Calculated properties

Compound  Symmetry  System  Functional  Result
L12-ordered CoPt3  -  niobium incorporated on the cobalt sublattice (NbCo), 11.1% Nb doping  PBEsol+DMFT  largest lasting moment of a d shell in the paramagnet 1.677 μB; largest instantaneous moment of a d shell 1.933 μB
CrSeI  Pmmn, orthorhombic  2D slab, 2-layer slab  PBEsol+DMFT  largest lasting moment of a d shell in the paramagnet 3.276 μB; largest instantaneous moment of a d shell 3.473 μB
MoPt2  Cmcm, orthorhombic  -  PBEsol+DMFT  largest lasting moment of a d shell in the paramagnet 0.071 μB; largest instantaneous moment of a d shell 1.785 μB
L12 Ni3Fe  -  -  PBEsol+DMFT  largest lasting moment of a d shell in the paramagnet 2.527 μB; largest instantaneous moment of a d shell 2.747 μB
CoAg4Al3  R3m, rhombohedral  -  PBEsol+DMFT  largest lasting moment of a d shell in the paramagnet 0.367 μB; largest instantaneous moment of a d shell 1.382 μB
Pt3Al  I4/mcm  Mn substituting for Al, 1 in 8  PBEsol+DMFT  largest lasting moment of a d shell in the paramagnet 4.120 μB; largest instantaneous moment of a d shell 4.207 μB
eta-Ti3Cu3O  -  -  PBEsol+DMFT  largest lasting moment of a d shell in the paramagnet 0.295 μB; largest instantaneous moment of a d shell 1.641 μB
TiFeSi  P-62m, hexagonal  vanadium incorporated on the titanium sublattice, substituted fraction x = 1/9  PBEsol+DMFT  largest lasting moment of a d shell in the paramagnet 0.805 μB; largest instantaneous moment of a d shell 1.924 μB
TaPt2Se6  P-3m1, trigonal  vanadium incorporated on the tantalum sublattice, substituted fraction x = 1/4  PBEsol+DMFT  largest lasting moment of a d shell in the paramagnet 2.654 μB; largest instantaneous moment of a d shell 2.901 μB
Ti6Nb3Fe2Co  Cmmm, orthorhombic  -  PBEsol+DMFT  largest lasting moment of a d shell in the paramagnet 0.315 μB; largest instantaneous moment of a d shell 1.754 μB; mass enhancement of the quasiparticles 1.274
CrClBr2  C2/m, monoclinic  2D slab, 1 monolayer  PBEsol+DMFT  largest lasting moment of a d shell in the paramagnet 3.116 μB; largest instantaneous moment of a d shell 3.287 μB
Fe2Co3Pt  P-3m1, trigonal  neutral vacancy on the cobalt sublattice (VCo) (14-fold site), cell size N_atoms = 36  PBEsol+DMFT  largest lasting moment of a d shell in the paramagnet 2.608 μB; largest instantaneous moment of a d shell 2.821 μB